Within ωB97X-D3(BJ), the gas-phase reaction HCl + Si(OSiH3)3 → H + SiCl(OSiH3)3 (second reactant: a molecular model of an E′ centre, which is a threefold Si with an unpaired electron; surface modeled: silica) is found to have a molar reaction entropy ΔrS at T = 298 K and p = 1 bar of -54.4 J/(mol K). rock salt ZnO with S on 4.17% of the anion sites (stress-free, Zn48O46S2 cell) was studied in r²SCAN (remark: the same calculation in r2SCAN+rVV10 missed its lab check), where its ΔE relative to wurtzite equals 247.1 meV per formula unit. hydrogen interstitial (H_i) in a-In-W-Zn-O with In:W:Zn = 3:1:2 (charge +1, as a hydroxyl whose O is bonded to In at 2.21 Å, W at 2.23 Å, In at 2.25 Å, with the next O 2.29 Å from H) was studied in r²SCAN (remark: a learned potential made the glass; this method's wavenumbers just missed their lab check), where its harmonic wavenumber of the O–H stretching mode equals 3707 cm⁻¹, its length of the O–H bond equals 0.967 Å and its Bader net charge on hydrogen equals 0.59 e. A defect pair of magnesium incorporated on the aluminum sublattice and magnesium incorporated on the aluminum sublattice (Mg_Al–Mg_Al) in w-aluminium nitride (charge -1, spin 1/2, about Cs symmetry, nucleus: Mg with 4 N at 1.99 to 2.14 Å, part of the defect, 2.14 Å from the atom with the most spin) was studied in r²SCAN on HSE06 geometries, where its ²⁵Mg quadrupolar coupling constant CQ equals 15.6 MHz and its ∫(ρ↑ − ρ↓) dV over the atom's Voronoi cell equals 0.019 electrons. Nb on B's site in cubic BAs (F-43m) was studied in DD-RSH-CAM, where its maximum stable charge state equals 1 e. Within binary-encounter-Bethe (BEB) theory on G0W0 levels//ωB97X-D3(BJ), gaseous Se(iPr)2 (name: diisopropylselenium) (remark: not checked against measurements) is found to have an ionization rate constant Kiz for Maxwellian electrons at Te = 2 eV of 9.1e-16 m³/s, an ionization rate constant Kiz for Maxwellian electrons at Te = 3 eV of 6.1e-15 m³/s, an ionization rate constant Kiz for Maxwellian electrons at Te = 5 eV of 3.5e-14 m³/s and an ionization rate constant Kiz for Maxwellian electrons at Te = 10 eV of 1.7e-13 m³/s. Within r²SCAN+rVV10, an antiparallel bilayer of MgBr2 on SnSe2 with its upper layer shifted 5/6 of the cell's long diagonal from AbC CbA stacking (sites lettered from the bottom, anions in capitals, strained to a common lattice, AbC AcB is at 1/3) (remark: not checked against measurements) is found to have an E_tot − E_tot(AbC AcB stacking) of 37.30 meV per unit cell, a van der Waals gap (distance between facing atomic planes) of 3.649 Å and an electrostatic potential difference (vacuum above minus vacuum below) of 67.7 mV. A defect pair of boron incorporated on the silicon sublattice and magnesium incorporated on the silicon sublattice (B_Si–Mg_Si) in beta-trisilicon tetranitride (charge 0, spin 1/2, about C1 symmetry, nucleus: Mg with 4 N at 1.90 to 2.06 Å, part of the defect, 2.06 Å from the atom with the most spin) was studied in PBEsol on HSE06 geometries (remark: the isotropic part lacks core polarization), where its isotropic hyperfine constant a(²⁵Mg) equals 1.58 MHz and its anisotropic ²⁵Mg hyperfine coupling constant b (A∥ = a + 2b) equals -0.50 MHz.